Within PET-OMat-S (machine-learned potential), ordered MnS₀.₅Te₀.₅ (R3m, #160) is found to have an elastic stiffness constant C44 of 3.50 GPa, a ν_VRH of 0.387, a polycrystalline longitudinal elastic wave velocity vl of 2.877 km s⁻¹, a vt (polycrystal) of 1.235 km s⁻¹ and a Debye temperature ΘD from the average sound velocity of 139.6 K.
An isolated sheet of hafnium zirconium sulfide (Hf₂ZrS₆) (R-3, #148) (2-layer-thick film) was studied in LDA, where its valence band maximum below the vacuum level equals 6.28 eV.
Within HSE06@PBE, the (001) scheelite-type AgReO₄ surface (t_film = 11.3 Å) is found to have a theoretical lowest direct bandgap of 3.942 eV.
A Sb-on-Si substitution in yttrium ruthenium silicide (YRu₂Si₂) (I4/mmm, #139) (1 of 10 replaced) was studied in r²SCAN, where its electronic density of states near the Fermi level (within about 0.4 eV) equals 0.451 states/eV per atom.
The (110) surface of CsCl-type MgRh (Pm-3m) (6.5 Å film) was studied in PBE, where its electronic density of states near the Fermi level (within about 0.2 eV) equals 0.995 states/eV per atom.
Within SevenNet-l3i5 (machine-learned potential), Ga3Al3As5P (Cm) is found to have a volume per atom of 23.1 Å³/atom.
Within PBEsol, a (100) slab of platinum nickel germanide (PtNiGe₂) (Pmn2₁, #31) (t_film = 5.4 Å) is found to have a surface energy γ of 1.51 J m-2.
the (11-20) ordered In₀.₅Al₀.₅Sb₀.₅As₀.₅ surface (P3m1, #156) (t_film = 15.3 Å) was studied in vdW-DF-C09, where its valence band maximum below the vacuum level equals 4.83 eV.
Within PBE, the (100) ordered Hf₀.₅Ti₀.₅O₂ surface (Pmma, #51) (t_film = 3.9 Å) is found to have a valence band maximum below the vacuum level of 6.85 eV.
A neutral N-on-C antisite in ZrNbCN (R3m, #160) (28-atom simulation cell) was studied in r²SCAN, where its electronic density of states near the Fermi level (within about 0.4 eV) equals 0.323 states/eV per atom.
Within optB86b-vdW, an isolated sheet of ordered W₀.₅Mo₀.₅STe (Pm, #6) (2-layer-thick film) is found to have a theoretical bandgap energy of 0.00 eV.
Mg substituting for Li (site 1 of 3) in Li4MoCrO8 (Amm2) (1 in 8) was studied in PBEsol, where its M_tot per cell equals 1 μB and its largest on-site spin moment equals 0.591 μB.